{"compound": "CdGePAs", "space_group": "C2, #5", "system": "substitutional Sb impurity at the Ge site, 1-in-10 replacement", "method": "DFT-PBEsol", "remark": "doubtful", "substitution energy [eV]": 1.06}